Computed values

| compound | case | method | remark | result |
|---|---|---|---|---|
| a-In–Ga–Zn–O with cation ratio In:Ga:Zn = 3:1:1 | O atom (neighbours Ga at 1.87 Å (which has 5 O), In at 2.03 Å (5 O), In at 2.03 Å (6 O)), pristine structure from quench run 7, 1 eV line broadening, absolute energy scale set by the measured peak of ZnO | r2SCAN with half a core hole | such values missed their lab check; a learned potential made the glass | O K-edge absorption onset at a cross section of 0.25 Mb 531.64 eV; absorption-weighted mean photon energy ⟨E⟩ at the O K edge from 528 to 548 eV 539.14 eV; O K-edge XANES peak energy (peak 1 of 4) 533.6 eV; O K-edge absorption peak energy (2nd of 4 peaks) 536.8 eV; position of the 3rd of 4 oxygen K-edge X-ray absorption peaks 540.6 eV; X-ray absorption peak energy Ep (O K edge, 4th of 4 peaks) 546.3 eV |
| amorphous InGaZnO4 of low density (4.75 g/cm³) | O atom (neighbours In at 2.05 Å (which has 4 O), In at 2.08 Å (5 O), In at 2.12 Å (6 O)), defect-free, quenched sample 8, 1 eV broadening, energy scale calibrated to ZnO's measured peak | r2SCAN with a full core hole | such values missed their lab check; a learned potential made the glass | O K-edge absorption onset at a cross section of 0.25 Mb 531.15 eV; absorption-weighted mean photon energy ⟨E⟩ at the O K edge from 528 to 548 eV 538.22 eV; O K-edge XANES peak energy (peak 1 of 4) 533.6 eV; O K-edge absorption peak energy (2nd of 4 peaks) 536.0 eV; position of the 3rd of 4 oxygen K-edge X-ray absorption peaks 540.6 eV; X-ray absorption peak energy Ep (O K edge, 4th of 4 peaks) 542.6 eV |
| a-In–Ga–Zn–O with cation ratio In:Ga:Zn = 4:2:3 | O atom (of a hydroxyl; neighbours Zn at 2.10 Å (which has 4 O), In at 2.16 Å (6 O), In at 2.25 Å (6 O); H at 0.989 Å; 0.99 Å from the defect) at interstitial H (charge +1; as a hydroxyl; nearest metals Zn at 2.4 Å, Zn at 2.5 Å, Ga at 2.6 Å, In at 2.7 Å and In at 2.8 Å), smeared by 1 eV, energy axis anchored to the peak position measured for ZnO | LAK with a full core hole on r2SCAN geometries | such values missed their lab check; a learned potential made the glass | O K-edge absorption onset at a cross section of 0.25 Mb 533.56 eV; absorption-weighted mean photon energy ⟨E⟩ at the O K edge from 528 to 548 eV 539.45 eV; oxygen K-shell absorption peak energy Ep (only peak) 538.6 eV |
| a-In–Ga–Zn–O with cation ratio In:Ga:Zn = 1:3:6 | O atom (neighbours Ga at 1.92 Å (which has 4 O), Ga at 2.00 Å (4 O), Zn at 2.06 Å (4 O), Zn at 2.26 Å (4 O); 2.39 Å from the defect) at an O vacancy (charge +2; the missing O was bonded to 1 Ga and 3 Zn; nearest metals Ga at 2.0 Å, Zn at 2.1 Å, Zn at 2.7 Å, Zn at 2.8 Å and Ga at 3.4 Å), smeared by 1 eV, energy axis anchored to the peak position measured for ZnO | LAK with a full core hole on r2SCAN geometries | such values missed their lab check; a learned potential made the glass | O K-edge absorption onset at a cross section of 0.25 Mb 532.43 eV; absorption-weighted mean photon energy ⟨E⟩ at the O K edge from 528 to 548 eV 538.23 eV; O K-edge XANES peak energy (peak 1 of 2) 534.9 eV; O K-edge absorption peak energy (2nd of 2 peaks) 545.4 eV |